{"compound": "hydrogenated amorphous carbon (a-C:H) with 36% H (modelled as C96H54)", "system": "reaction C=C + HBr → C(Br)-CH of one molecule with one C=C bond, at one 1.32 Å bond picked as typical, with the attacked C bonded to 3 C, and the double bond's other C to 3 C at angles of 116° and 126° to the bond, at the transition state", "method": "r2SCAN+rVV10", "remark": "the glass is a bond-switching model", "distance from the attacked C to the double bond's other C [Å]": 1.51, "C(attacked)–Br(molecule) distance [Å]": 2.19, "distance between the attacking molecule's bromine and the transferring hydrogen [Å]": 2.18, "distance from the double bond's other C to the transferred H [Å]": 1.07}
{"compound": "amorphous SiO2 with 4.1 OH per nm²", "system": "band of the symmetric C-H stretch of CH3 bonded to C (mixed with the symmetric C-H stretch of CH2 bonded to C and O; one mode per cell) at the reacting site after the step O-H* + SiMe3(OEt) → O-SiMe2(OEt)* + CH4, 1.5 nm² cell", "method": "rev-vdW-DF2", "remark": "one small patch, and a learned potential made the glass; the product may have lower forms", "average length of the stretching bonds [Å]": 1.102}
{"compound": "reaction Ru(C6H6)(chd)* → Ru(cyclo[CCHCHCHCHCH])(chd)* + H* on Ru(0001)", "system": "chd: 1,3-cyclohexadiene", "method": "harmonic transition-state theory on rev-vdW-DF2", "remark": "this method missed its lab check on barriers; an adsorbate's ring lies on the surface, and has nearly left its metal", "log10 of the reverse rate constant in s⁻¹ at 300 °C, per site at unit coverages": -14.5}
{"compound": "gaseous Ga(C9H15N2)2(Me) (C9H15N2 has SMILES CC(C)(C)NCc1ccc[n-]1)", "system": "from the crystal with space group P21/c, 8 formula units per primitive cell, hypothetical packing copied from the Al analogue", "method": "rev-vdW-DF2", "dipole moment μ [D]": 4.86, "mean Ga-N bond length [Å]": 1.975, "mean Ga-C bond length [Å]": 1.960}
{"compound": "the reactant complex of the gas-phase oxidative addition W(CO)5 + H2S → WH(SH)(CO)5", "system": "singlet", "method": "PW6B95-D3(BJ)//ωB97X-D3(BJ)", "remark": "not checked against measurements", "enthalpy relative to the separated reactants at 298 K [kJ/mol]": -108.4}
{"compound": "bare GaAs(110)", "system": "C atom (bonded to O and 2 C; one of 2 alike) of intact adsorbed acetylacetone (enol), coverage 0.74 per nm²", "method": "r2SCAN ΔSCF on r2SCAN+rVV10 geometries", "remark": "not checked against measurements", "initial-state part of the C 1s shift (relative to C bonded to O and 2 C in gaseous Hacac, C-O 1.25 Å, C-C 1.43 to 1.50 Å) [eV]": 1.67}
{"compound": "wurtzite gallium nitride", "system": "nitrogen-scandium pair (N_i–Sc_Ga), charge +1, spin 1, about Cs symmetry, nucleus: Ga with 4 N at 1.92 to 1.96 Å, 4.51 Å from the atom with the most spin, mean of 2 alike", "method": "DD-PBE0 on HSE06 geometries", "remark": "the isotropic part lacks core polarization", "isotropic hf interaction constant a of ⁶⁹Ga [MHz]": 6.60, "⁶⁹Ga anisotropic hyperfine parameter b (A∥ = a + 2b) [MHz]": 0.98}
{"compound": "a bilayer of BiTeBr (Br-Bi-Te from the bottom) on BiTeBr (Te-Bi-Br from the bottom) in AbC BcA stacking", "system": "sites lettered from the bottom, anions in capitals", "method": "optB86b-vdW", "remark": "not checked against measurements", "theoretical E_gap [eV]": 1.55}
{"compound": "the reaction SiF3N(CH3)2* → N(CH3)2* + SiF3* on Si-terminated Mo5Si3(110)", "method": "optB88-vdW//rev-vdW-DF2", "remark": "not checked against measurements", "reaction energy for separately adsorbed reactants and products [eV]": -1.02}
{"compound": "freestanding Hf0.5Zr0.5O2 membrane with (110) faces and 6 cation layers, derived from the tetragonal P42/nmc polymorph", "system": "indexed on a 3.6 × 3.6 × 5.2 Å cell, Hf and Zr in alternate planes, with 2 × (O replaced by 2 F) on each face per 26 Å² cell", "method": "HSE06 on r2SCAN+rVV10 geometries", "remark": "not checked against measurements; the bare film is only metastable; it may have no barrier to the lower form; only metastable", "reaction energy relative to the bare film per O replaced by 2 F, consuming HF and releasing H2O (negative if favorable) [eV]": -2.598, "shift in bulk-based ionization potential from the bare-slab value (averaged over both surfaces) [eV]": 0.20}
{"compound": "layered hexagonal phase of ZnO with a beryllium cation fraction of 8.33%, constrained to stay flat", "system": "clamped to the wurtzite phase's (0001) plane at +3% biaxial strain, one quasi-random Zn44Be4O48 cell", "method": "r2SCAN+rVV10", "volume per cation [Å³]": 21.61, "c/a": 1.422, "in-plane film stress, averaged over the two in-plane directions (tensile > 0) [GPa]": -6.0}
{"compound": "4H-silicon carbide", "system": "chromium in an interstitial position (Cr_i), 4H polytype, charge +1, 1 unpaired electron", "method": "HSE", "distance between Cr and its 3 nearest Si neighbours [Å]": 2.11, "Cr–Si stretching force constant for the 3 nearest Si neighbors [eV/Å²]": 14.7, "distance between Cr and its 3 nearest C neighbours [Å]": 2.13, "Cr–C stretching force constant for the 3 nearest C neighbors [eV/Å²]": 9.5, "Cr–C distance (4th to 6th nearest C atoms) [Å]": 2.25, "k_stretch(Cr–C) for the 4th–6th nearest C [eV/Å²]": 4.7}
{"compound": "m-hafnium oxide", "system": "vacancy-sulfur pair (V_O–S_O), on the O site with 3 Hf neighbours at a mean 2.08 Å and the O site with 3 Hf neighbours at a mean 2.08 Å, net spin 1 μB at charge -1 and 0 μB at charge -2", "method": "r²SCAN", "remark": "it has rearranged away from the named sites; one charge is never the lowest (negative U); such barriers missed their lab check, and real ones can be far lower", "classical thermal barrier for electron capture from the 1D configuration-coordinate model, starting charge state -1 [eV]": 0.13, "Marcus barrier for electron capture in charge state -1 [eV]": 0.13}
{"compound": "Ir (iridium)", "space_group": "Fm-3m, No. 225", "system": "atomic carbon adsorbed on the (111) surface, unreconstructed, with the B step (close-packed, with a triangular microfacet), on the vicinal (332) surface with terraces 12.5 Å wide, one C per 8.1 Å of step, with C at the step, bonded to 1 Ir of the step's edge, 1 Ir of the terrace and 2 Ir of the step's foot", "method": "GGA-PBEsol", "remark": "not checked against measurements", "energy relative to the most stable terrace site [eV]": -0.19}
{"compound": "α-quartz GeO2", "space_group": "P3121", "system": "Y on Ge's site next to interstitial H, charge +1, spin 1/2, about C1 symmetry, nucleus: Ge with 4 O at 1.72 to 1.79 Å, 1.79 Å from the atom with the most spin", "method": "DD-PBE0 on HSE06 geometries", "remark": "a lower, rearranged state exists", "germanium-73 quadrupole coupling constant (QCC) [MHz]": 17.2, "atomic spin population (Voronoi partitioning) [electrons]": -0.007}
{"compound": "selenium-doped AlAs (F-43m) with a dopant concentration of 6.8×10²⁰ atoms/cm³ (3.12% of the arsenic replaced)", "system": "periodic array of neutral dopants, at the undoped r2SCAN lattice, no spin-orbit coupling", "method": "LAK on r2SCAN geometries", "remark": "not checked against measurements", "band velocity at the Fermi surface normalized to the undoped band's (corrected for the dopant array's band folding)": 0.99, "fraction of spectral weight remaining in the unfolded band at the Fermi surface (FS) [%]": 93, "Se contribution to the band at the Fermi level [%]": 3.5, "band weight on replaced host atom (undoped, at FS) [%]": 1.3}